Relaxed structures from a DFT study of SiMe3(NMe2) adsorbed on Ge(100)-(2×1), with one SH and one H on each dimer, and every SH on the same side of the row

They can include metastable forms and reference structures, such as a clean host or a free molecule. Learned potentials proposed many of the starting structures, and made any amorphous part.

A slab (C5Ge56H39NS4Si), relaxed in r2SCAN+rVV10 with the first 32 atoms held:
106
Lattice="11.3135 0 0 0 11.3135 0 0 0 33" pbc="T T F"
H 3.677 0.849 5.008
H 9.332 0.846 5.002
H 4.809 1.98 5.006
H 10.468 1.982 5.001
H 0.847 3.673 5.001
H 6.505 3.678 5.008
H 1.982 4.81 5.002
H 7.637 4.81 5.006
H 3.675 6.502 5
H 9.333 6.506 5.008
H 4.812 7.638 5.001
H 10.465 7.64 5.005
H 0.85 9.334 5.009
H 6.503 9.33 5.001
H 1.98 10.467 5.006
H 7.641 10.466 5
Ge 2.828 0 5.938
Ge 8.485 0 5.938
Ge 0 2.828 5.938
Ge 5.657 2.828 5.938
Ge 2.828 5.657 5.938
Ge 8.485 5.657 5.938
Ge 0 8.485 5.938
Ge 5.657 8.485 5.938
Ge 1.414 1.414 7.353
Ge 7.071 1.414 7.353
Ge 4.243 4.243 7.353
Ge 9.899 4.243 7.353
Ge 1.414 7.071 7.353
Ge 7.071 7.071 7.353
Ge 4.243 9.899 7.353
Ge 9.899 9.899 7.353
Ge 11.292 0.022 8.76
Ge 2.808 2.849 8.761
Ge 8.507 2.805 8.757
Ge 0.025 5.632 8.755
Ge 5.634 5.679 8.759
Ge 2.848 8.466 8.758
Ge 8.463 8.508 8.76
Ge 5.674 11.296 8.761
Ge 4.238 1.415 10.098
Ge 7.068 4.238 10.082
Ge 9.906 7.069 10.078
Ge 1.415 9.902 10.089
Ge 9.897 1.412 10.254
Ge 1.415 4.24 10.254
Ge 4.242 7.075 10.25
Ge 7.068 9.904 10.252
Ge 8.493 5.647 11.433
Ge 0.006 8.479 11.446
Ge 5.665 2.823 11.462
Ge 2.83 11.307 11.467
Ge 8.484 0 11.715
Ge 11.311 2.826 11.712
Ge 2.825 5.664 11.708
Ge 5.654 8.49 11.708
Ge 1.477 1.328 13.016
Ge 6.994 1.486 13.024
Ge 4.319 4.176 13
Ge 9.82 4.321 12.998
Ge 7.179 7.013 12.966
Ge 1.339 7.152 13.008
Ge 9.959 9.793 12.988
Ge 4.167 9.974 13.024
Ge 6.203 5.159 14.228
Ge 10.773 6.194 14.239
Ge 5.134 0.52 14.289
Ge 3.356 2.3 14.251
Ge 7.96 3.359 14.265
Ge 8.982 7.978 14.334
Ge 2.302 9.01 14.278
Ge 0.498 10.764 14.262
H 11.209 5.748 15.645
H 5.489 0.169 15.742
H 8.32 3.003 15.72
H 2.678 8.643 15.722
S 11.141 0.028 16.336
S 2.644 2.894 16.312
S 5.619 5.859 16.301
H 6.497 6.905 16.291
S 8.319 8.613 16.31
H 10.112 10.451 16.335
H 3.754 3.595 16.61
H 0.209 8.114 16.974
H 8.572 4.908 17.368
H 10.332 5.136 17.424
H 1.036 6.632 17.495
H 8.971 7.216 17.549
C 0.629 7.587 17.834
C 9.41 5.212 17.997
H 1.463 8.192 18.2
N 9.196 6.615 18.431
H 7.158 6.198 18.746
H 9.465 4.562 18.87
H 9.572 9.612 18.955
Si 10.683 7.434 19.174
C 7.968 6.718 19.258
H 7.702 7.766 19.371
C 10.092 9.091 19.762
H 10.957 9.7 20.035
H 0.266 5.356 20.197
H 8.138 6.264 20.235
C 11.232 6.324 20.563
H 9.434 9.033 20.63
H 0.757 6.794 21.083
H 10.448 6.152 21.304
